Formula  Space group  Case  Theory  Remark  Result
a free-standing (001) film of 8 cation layers cut from polar orthorhombic (Pca21) ZrO2  -  polar axis c, bare, faces named by its polarization as cut  r2SCAN+rVV10  not checked against measurements; the film left that phase as it relaxed, and what it became depends on the search  mean bond distance from O to its 2 nearest-neighbor cations at the surface the polarization points away from 2.03 Å; average net Bader charge of O with 2 cation neighbors at the P− surface -1.27 e; mean bond distance from O to its 3 nearest-neighbor cations at the surface the polarization points away from 2.11 Å; average net Bader charge of O with 3 cation neighbors at the P− surface -1.33 e
InGaZnO4 quenched into the amorphous state at 270 K ps⁻¹  -  O atom (neighbours Ga at 1.87 Å (which has 4 O), In at 2.08 Å (5 O), In at 2.17 Å (4 O), Zn at 2.37 Å (6 O); 3.44 Å from the defect) at an O vacancy (charge +1; the missing O was bonded to 2 In, 1 Ga and 1 Zn; nearest metals In at 1.9 Å, Zn at 2.3 Å, In at 2.8 Å, Ga at 3.3 Å and Ga at 3.4 Å)  r2SCAN meta-GGA  not checked against measurements; a learned potential made the glass; it may ionize in a larger cell; this form is never the stable one in HSE06  ¹⁷O isotropic hyperfine coupling constant -81.0 MHz; smallest-magnitude principal component of the oxygen-17 hyperfine interaction -70.0 MHz; principal ¹⁷O hyperfine coupling constant of intermediate magnitude -70.0 MHz; largest-magnitude principal value of the ¹⁷O hyperfine tensor -102 MHz
the gas-phase reaction Ta(iBu)Cl4 → TaHCl4 + Me2C=CH2  -  -  transition-state theory on ωB97M-V//PBE0-D3(BJ)  not checked against measurements; the saddle lies below the separated products  base-10 logarithm of the high-pressure limiting rate constant (in s⁻¹) at 200 °C 3.4; base-10 logarithm of the high-pressure limiting rate constant (in s⁻¹) at 300 °C 5.1; base-10 logarithm of the high-pressure limiting rate constant (in s⁻¹) at 400 °C 6.3
InAs (F-43m) with Te replacing 1.56% of the As atoms (2.8×10²⁰ cm⁻³)  -  periodically arranged neutral impurities, cell dimensions from r2SCAN+rVV10 for the undoped crystal, no spin-orbit interaction  LAK on r2SCAN geometries  the same calculation in HSE06 missed its lab check  calculated doping-induced band gap change between the host-like band edges 0.011 eV
cubic boron nitride  F-43m, No. 216  shear plane (111), shear direction [1-10], remaining stresses zero  RPBE  the same calculation in r2SCAN missed its lab check; the crystal gives way abruptly  ideal shear strength (first maximum of the true stress) 70.2 GPa
Si(100)-(2×1), with one F on each dimer atom  -  etch step F2(g) → F (on a further Si and a further Si) + F (on its neighbour Si), with the surface's Si-Si parted (the first reaction of F2 near the Ge-Si dimer bond of (*Si)2(*SiF)GeF; Ge in place of the reacting Si atom), 1.18 nm² cell  transition-state theory on rev-vdW-DF2//r2SCAN+rVV10  r2SCAN+rVV10 missed its lab check on barriers; another bond may react more easily  log10 of the rate per vacant site in s⁻¹ for barrier crossing from the gas phase, 1 Torr and 25 °C 4.3; log10 of the rate per vacant site in s⁻¹ for barrier crossing from the gas phase, 1 Torr and 250 °C 3.6; log10 of the rate per vacant site in s⁻¹ for barrier crossing from the gas phase, 1 Torr and 600 °C 3.5
a-SiO2 with an OH site density of 4.1 sites/nm²  -  reaction O-H* + MoCl5 → O-MoCl4* + HCl at a full inhibitor layer of butylphosphonic acid (bound by BuPO3H2 + OH* → PC4H10O3* + H2O; 3.4 per nm²), less one molecule per cell,, 1.45 nm² surface unit cell  r2SCAN+rVV10  not checked against measurements; one patch of a glass that a learned potential made; the slab has a lower form  E(adsorbed products) − E(separated reactants) -0.95 eV
β-Si3N4(0001) bearing 6.0 NH2 groups and 6.0 NH groups per nm²  -  reaction Hf-N-H* + TaCl5 → Hf-N-TaCl4* + HCl (next cycle's ligand exchange; following N-H* + HfCl4 → N-HfCl3* + HCl and then N-HfCl3* + NH3 → N-HfCl2(NH2)* + HCl and then N-HfCl2(NH2)* + NH3 → N-HfCl(NH2)2* + HCl and then N-HfCl(NH2)2* + NH3 → N-Hf(NH2)3* + HCl; the grafted Hf is bonded to one N and two NH2 of the surface), surface cell area 1.50 nm²  transition-state theory on rev-vdW-DF2//r2SCAN+rVV10  r2SCAN+rVV10 missed its lab check on barriers; a higher saddle may lie on the way; other bonds change too; the products lie above the transition state  log10 of the surface reaction rate constant in s⁻¹, starting from the adsorbed state, at 100 °C 9.1; log10 of the surface reaction rate constant in s⁻¹, starting from the adsorbed state, at 200 °C 10.1; log10 of the surface reaction rate constant in s⁻¹, starting from the adsorbed state, at 300 °C 10.9; log10 of the surface reaction rate constant in s⁻¹, starting from the adsorbed state, at 400 °C 11.4
EtI adsorbed on bare Ru(0001)  -  coverage 0.99 per nm², reacted: split into C2H5 (on Ru) and I (on Ru), 1 I-C bond opened  r2SCAN+rVV10  this method missed its lab check; other products may be lower  reactive adsorption energy E_ads vs. gas-phase adsorbate (more negative = stronger binding) -3.33 eV
interstitial O in amorphous Ga2O3  -  -  HSE06 (relaxed in HSE06)  a learned potential made the glass; not checked against measurements, and a related check on crystals missed  spread (1σ) of the 0/-2 defect transition level over sites 0.20 eV; spread (1σ) of the 0/-1 defect transition level over sites 0.25 eV; spread (1σ) of the -1/-2 defect transition level over sites 0.29 eV; width (standard deviation) of the distribution over sites of VBM-referenced (0/-2) transition levels 0.24 eV; width (standard deviation) of the distribution over sites of VBM-referenced (0/-1) transition levels 0.26 eV; width (standard deviation) of the distribution over sites of VBM-referenced (-1/-2) transition levels 0.33 eV
gas-phase reaction HfI4 + Si(OCH3)(OSiH3)3 → Hf(OSi(OSiH3)3)I3 + CH3I  -  second reactant: a molecular model of a methoxy group; surface modeled: silica  transition-state theory with Eckart tunneling on PW6B95-D3(BJ)//ωB97X-D3(BJ)  not checked against measurements; another of the model's groups binds in the highest saddle, which may lie too low  log₁₀[k_∞(100 °C)/(cm³ molec⁻¹ s⁻¹)] -31.0; log₁₀[k_∞(200 °C)/(cm³ molec⁻¹ s⁻¹)] -28.0; log₁₀[k_∞(300 °C)/(cm³ molec⁻¹ s⁻¹)] -26.0; log₁₀[k_∞(400 °C)/(cm³ molec⁻¹ s⁻¹)] -24.5
Pt6 on S-deficient monolayer MoS2 (freestanding, one S vacancy per 16 top S sites)  -  minimum-energy configuration found, non-reacted with the surface  HSE06+D3(BJ)//r2SCAN+rVV10  the same calculation in r2SCAN+rVV10 missed its lab check; each separated part has a vacancy of its own  cluster binding energy per atom vs. separated adatoms on the surface (positive = bound) -1.36 eV; ΔE of fission into supported clusters of size 4 and 2 0.20 eV
gaseous tris(diethylamido)aluminium (Al(NEt2)3)  -  C atom (bonded to 2 H, N and C; one of 6 alike), molecule in isolation  r2SCAN ΔSCF on r2SCAN+rVV10 geometries  its lab check passed, but lacked some of these elements  C 1s core-electron binding energy (CEBE) relative to vacuum after calibration to a single measured line 290.84 eV; carbon 1s core-electron binding energy shift (ΔCEBE) from C bonded to 4 H in gaseous CH4 0.00 eV; initial-state C 1s chemical shift referenced to C bonded to 4 H atoms in the free CH4 molecule 1.09 eV; final-state component ΔE_final of the C 1s shift from C bonded to 4 H in CH4 gas -1.09 eV
an isolated pair of neutral Kr and Mo atoms  -  lowest electronic state found, relative to the separate atoms  scalar-relativistic ωB97M-V  not checked against measurements  potential energy of interaction with the atoms 1.3 Å apart 58.28 eV; potential energy of interaction with the atoms 1.4 Å apart 39.39 eV; potential energy of interaction with the atoms 1.5 Å apart 26.72 eV; potential energy of interaction with the atoms 1.6 Å apart 18.19 eV; potential energy of interaction with the atoms 1.8 Å apart 8.477 eV; potential energy of interaction with the atoms 2 Å apart 4.073 eV
bixbyite In2O3  Ia-3  Ga on In's site, S6-symmetric In site, charge +2  r2SCAN meta-GGA  -  off-centre shift of gallium relative to the lattice site 0.33 Å
monoclinic LaRuSi2  P21/m, No. 11  r²SCAN geometry, b < a < c setting  r2SCAN meta-GGA  -  mean Fermi velocity v_F 5.00 ×10⁵ m/s
AlN in the flat-layer P6_3/mmc-type hexagonal structure (planarity imposed), with Zn on 25% and Zr on 25% of cation sites  -  0 GPa, Al24Zn12Zr12N48 quasirandom supercell, single configuration  HSE06 on r2SCAN+rVV10 geometries  not checked against measurements  ΔE_v relative to wurtzite (anion alignment) 0.55 eV; CBM offset from the wurtzite phase with alignment at the anions -0.36 eV
SiH2Cl* → SiHCl* + H* on Ru/Si-terminated RuSi(110) with the CsCl structure  -  -  harmonic transition-state theory on r2SCAN+rVV10//rev-vdW-DF2  the same calculation in rev-vdW-DF2 missed its lab check on barriers  log10 of the rate constant of the forward reaction in s⁻¹ at 200 °C 7.5; log10 of the rate constant of the forward reaction in s⁻¹ at 300 °C 8.6; log10 of the rate constant of the forward reaction in s⁻¹ at 400 °C 9.4; log10 of the reverse reaction rate per site in s⁻¹ at unit coverages and 300 °C 10.3
organosilicate glass (SiCOH) with one methyl group to three Si (modelled as Si30C10O55H30)  -  reaction Si-O + HCl → Si-Cl + H-O of one molecule with one Si-O bond, at one 1.63 Å bond picked for a low product, with the attacked Si bonded to 3 O and 1 C, and the leaving O to 2 Si at an angle of 151° to the bond  PBE0-D3(BJ) on r2SCAN+rVV10 geometries  the glass is a bond-switching model  calculated band gap at Γ of the host cell before the molecule is added 8.00 eV; calculated cell bandgap at the Γ point with the molecule adjacent, prior to reaction 7.85 eV; calculated Γ-point band gap of the cell at the transition state 7.04 eV; calculated band gap E_g of the simulation cell (Γ point, product) 7.97 eV
gas-phase electron-impact dissociative ionization e + RuH2(CO)3 → RuH(CO)3⁺ + H + 2e  -  -  ωB97M-V//ωB97X-D3(BJ)  not checked against measurements  thermochemical onset at 0 K 10.08 eV
WOI4 adsorbed on Si-terminated t-WSi2(112)  -  -  detailed balance with unit sticking on r2SCAN+rVV10//rev-vdW-DF2  the same calculation in rev-vdW-DF2 missed its lab check on binding energies; the surface itself rearranges; some starts fell apart, so it may be short-lived  log₁₀ of the desorption rate coefficient in s⁻¹ at 200 °C -24.7; log₁₀ of the desorption rate coefficient in s⁻¹ at 300 °C -17.2; log₁₀ of the desorption rate coefficient in s⁻¹ at 400 °C -12.0
layered hexagonal (held flat) GaN with Zn on 12.5% of the cation sites and Hf on 12.5% of the cation sites  -  stress-free, one quasi-random Ga36Zn6Hf6N48 cell  HSE06 on r2SCAN+rVV10 geometries  this method missed its lab check  calculated E_g (counting any defect levels) 2.19 eV
thermal atomic layer deposition of NbSi2 from NbCl5 followed by SiH4 on the Si-terminated NbSi2(10-12) surface  -  doses: 10 Pa for 2 s then 100 Pa for 10 s, with 5 s purges  a mean-field microkinetic model on rev-vdW-DF2 (worse than guessing on published processes)  this model missed its lab check; some by-products' volatility is assumed; whether it grows is reversed if a metal atom can join or leave the film with one halogen; saturation is unsure, as dense layers rebuild the surface; etching; that may be false, as this functional puts deposition too far uphill; the amount may depend on the film's assumed reach  net growth per cycle (GPC) of Nb at 200 °C -0.75 atoms/nm²; net growth per cycle (GPC) of Si at 200 °C -1.5 atoms/nm²; net growth per cycle (GPC) of Nb at 300 °C -5.0 atoms/nm²; net growth per cycle (GPC) of Si at 300 °C -10 atoms/nm²; net growth per cycle (GPC) of Nb at 400 °C -5.0 atoms/nm²; net growth per cycle (GPC) of Si at 400 °C -10 atoms/nm²
isolated slab of 6 cation layers cleaved from bulk rutile SnO2 (P42/mnm) along the (101) plane  -  HF adsorbed on both faces, 3 per 27 Å² on each  PBEsol on r2SCAN+rVV10 geometries  not checked against measurements  surface energy σ (mean of both faces, relative to the crystal and free HF at 0 K) -0.98 J/m^2; ΔE vs. bulk rutile (P42/mnm) + free HF at 0 K -278.4 meV per cation; integral adsorption energy per HF, starting from the uncovered film (negative for exothermic uptake) -1.437 eV